formula & space group & case & theory & remark & result \\
\hline
xifengite (Fe$_5$Si$_3$) & - & Mo substitutional on Fe (Mo$_\text{Fe}$) (15-fold site), 1 in 20 & HSE06 & doubtful: the cell isn't fully relaxed & mean density of states in a window of roughly ±0.4 eV centred on E$_F$ 0.257 states/eV per atom; spin polarization near the Fermi level -9.96 %; total magnetization of the cell 44.39 μB; largest local magnetic moment (spin contribution) 3.127 μB \\
beta-NbPt$_3$ & - & Mn substitutional on Pt (Mn$_\text{Pt}$) (site 3 of 4), 1 in 24 & r2SCAN & - & mean density of states in a window of roughly ±0.4 eV centred on E$_F$ 0.487 states/eV per atom; spin polarization near the Fermi level -8.76 %; total magnetization of the cell 4.161 μB; largest local magnetic moment (spin contribution) 4.011 μB \\
YSc$_3$Sb$_4$ & Cmmm & - & r2SCAN & - & mean density of states in a window of roughly ±0.4 eV centred on E$_F$ 0.145 states/eV per atom \\
SnSi3C & Cm & neutral Sn vacancy (4-fold site), 30-atom cell & TPSS & - & mean density of states in a window of roughly ±0.4 eV centred on E$_F$ 0.201 states/eV per atom \\
Ca$_2$PdNi$_3$As$_4$ & P-4m2 & In substitutional on Pd (In$_\text{Pd}$), 1 in 4 & AM05 & - & mean density of states in a window of roughly ±0.4 eV centred on E$_F$ 0.465 states/eV per atom \\
Au3Ag3In2 & P3m1 & neutral Ag-on-In antisite (next to 3 Ag and 6 In), 32-atom cell & optB88-vdW & - & mean density of states in a window of roughly ±0.4 eV centred on E$_F$ 0.311 states/eV per atom \\
Ti8C5 & R-3m & - & PBEsol & - & mean density of states in a window of roughly ±0.4 eV centred on E$_F$ 0.503 states/eV per atom \\
In6AsSb5 & P4mm & neutral In vacancy (next to 2 In and 4 Sb), 24-atom cell & rMS-RPBEl & - & mean density of states in a window of roughly ±0.4 eV centred on E$_F$ 0.401 states/eV per atom \\
Ca3MgAg2 & P4/mmm & neutral Mg vacancy, 24-atom cell & HSE03 & - & mean density of states in a window of roughly ±0.4 eV centred on E$_F$ 0.614 states/eV per atom \\
Pd$_3$In & Pm-3m & Ta substitutional on In (Ta$_\text{In}$), 1 in 8 & rev-vdW-DF2 & - & mean density of states in a window of roughly ±0.4 eV centred on E$_F$ 0.636 states/eV per atom \\
Mo$_3$Cr & Pm-3n & - & r2SCAN+SOC & - & mean density of states in a window of roughly ±0.4 eV centred on E$_F$ 0.672 states/eV per atom \\
Pd$_{12}$In$_3$Sn & P4/mmm & Ge substitutional on In (Ge$_\text{In}$) (site 1 of 2), 1 in 6 & N12 & - & mean density of states in a window of roughly ±0.4 eV centred on E$_F$ 0.684 states/eV per atom \\
Nb$_2$AlC MAX phase & P6$_3$/mmc & Sn substitutional on Al (Sn$_\text{Al}$), 1 in 8 & HSE03+SOC & - & mean density of states in a window of roughly ±0.4 eV centred on E$_F$ 0.317 states/eV per atom \\
Sr2Pt4Ga3Si & C222 & Zn substituting for Ga (4-fold site), 1 in 9 & optB88-vdW & - & mean density of states in a window of roughly ±0.4 eV centred on E$_F$ 0.439 states/eV per atom \\
A15 Nb3Ge & Pm-3n & Na substituting for Ge, 1 in 8 & r2SCAN & - & mean density of states in a window of roughly ±0.4 eV centred on E$_F$ 1.005 states/eV per atom \\
CaYIr2Ga & C2 & neutral Ga vacancy, 35-atom cell & r2SCAN & - & mean density of states in a window of roughly ±0.4 eV centred on E$_F$ 0.438 states/eV per atom \\
NbRh & P2/m & Co substitutional on Rh (Co$_\text{Rh}$) (site 2 of 2), 1 in 12 & rev-vdW-DF2 & - & mean density of states in a window of roughly ±0.4 eV centred on E$_F$ 0.957 states/eV per atom \\
Ca2VIr3 & P63/mmc & - & AM05 & - & mean density of states in a window of roughly ±0.4 eV centred on E$_F$ 0.733 states/eV per atom \\
Cu$_3$Sn$_2$Bi & P6$_3$/mmc & - & r2SCAN+SOC & - & mean density of states in a window of roughly ±0.4 eV centred on E$_F$ 0.371 states/eV per atom \\
ZrIrSn & P-62c & Ga substituting for Sn, 1 in 12 & r2SCAN-L & - & mean density of states in a window of roughly ±0.4 eV centred on E$_F$ 0.372 states/eV per atom \\
CaAgPb$_2$ & P4/nmm & - & PBEsol & - & mean density of states in a window of roughly ±0.4 eV centred on E$_F$ 0.469 states/eV per atom \\
MoSi$_7$C$_8$ & I-4m2 & Ga substitutional on Si (Ga$_\text{Si}$) (site 2 of 2), 1 in 14 & r2SCAN+D3(BJ)-ATM & - & mean density of states in a window of roughly ±0.4 eV centred on E$_F$ 0.085 states/eV per atom; spin polarization near the Fermi level 95.91 %; total magnetization of the cell 3 μB; largest local magnetic moment (spin contribution) 0.888 μB \\
Nb6VAl & Pm-3 & Mo substituting for V, 1 in 4 & r2SCAN & - & mean density of states in a window of roughly ±0.4 eV centred on E$_F$ 0.950 states/eV per atom \\
Cr$_{23}$C$_6$ & Fm-3m & Ge substitutional on Cr (Ge$_\text{Cr}$) (12-fold site), 1 in 23 & optB88-vdW & - & mean density of states in a window of roughly ±0.4 eV centred on E$_F$ 0.809 states/eV per atom \\
Mn$_4$Co$_8$GaSi$_3$ & R-3m & neutral vacant Co site (Va$_\text{Co}$) (site 4 of 4), 48-atom cell & r2SCAN & - & mean density of states in a window of roughly ±0.4 eV centred on E$_F$ 0.460 states/eV per atom; spin polarization near the Fermi level 46.93 %; total magnetization of the cell 54.41 μB; largest local magnetic moment (spin contribution) 3.237 μB \\
TaMn4Zn & F-43m & neutral Mn-on-Zn antisite, 24-atom cell & PBEsol & doubtful & mean density of states in a window of roughly ±0.4 eV centred on E$_F$ 1.186 states/eV per atom; spin polarization near the Fermi level 2.93 %; total magnetization of the cell 3.713 μB; largest local magnetic moment (spin contribution) 2.744 μB \\
Ta$_{12}$Cr & R-3m & - & rMS-RPBEl & - & mean density of states in a window of roughly ±0.4 eV centred on E$_F$ 0.824 states/eV per atom \\
FeSc$_2$Si$_2$ & Immm & - & HSE06 & - & mean density of states in a window of roughly ±0.4 eV centred on E$_F$ 0.311 states/eV per atom \\
ScRuFe$_2$C & P4/mmm & neutral Ru-on-Fe antisite (Ru$_\text{Fe}$), 30-atom cell & HSEsol & - & mean density of states in a window of roughly ±0.4 eV centred on E$_F$ 0.343 states/eV per atom; spin polarization near the Fermi level -10.52 %; total magnetization of the cell 22.81 μB; largest local magnetic moment (spin contribution) 2.664 μB \\
Au$_4$GeP$_{10}$ & R3m & - & PBEsol & - & mean density of states in a window of roughly ±0.4 eV centred on E$_F$ 0.154 states/eV per atom \\
ZrTa$_2$AlC$_2$ & P6$_3$/mmc & Nb substitutional on Zr (Nb$_\text{Zr}$), 1 in 8 & HSE06 & - & mean density of states in a window of roughly ±0.4 eV centred on E$_F$ 0.243 states/eV per atom \\
Hf3ZrSe7Te & P3m1 & Cl substituting for Se (site 5 of 7), 1 in 21 & r2SCAN+D3(BJ) & - & mean density of states in a window of roughly ±0.4 eV centred on E$_F$ 0.248 states/eV per atom \\